HISS gives Si on Ga's site with added H near the interface of Si3N4 on the polar faces of Al0.25Ga0.75N (depth 3.2 Å in Al0.25Ga0.75N from interface 1 between metal-polar (0001) Al0.25Ga0.75N and Si3N4) (remark: one site in one model; the passivant doesn't stay bonded at the defect; its depth differs with its charge; the same calculation in HSE06 missed its lab check) a +2/+1 trap level above the Al0.25Ga0.75N valence band edge of 3.19 eV and a +1/0 trap level above the Al0.25Ga0.75N valence band edge of 3.37 eV.